{"compound": "orthorhombic ordered Cu3Sn0.5Si0.5", "space_group": "Pmm2, orthorhombic", "system": "-1.2% [010] uniaxial strain", "method": "DFT (PBEsol)", "density of states within about 0.2 eV of the Fermi energy [states/eV per atom]": 0.249, "E_strained − E_unstrained [meV per atom]": 0.634, "longitudinal stress in uniaxial tension (+) or compression (−) [GPa]": -1.036}
{"compound": "GePb2O6", "space_group": "C2", "method": "DFT (PBEsol)", "remark": "doubtful: the gap is so narrow that the bands may be inverted", "hole effective mass m_h* harmonically averaged over directions [m0]": 2.497}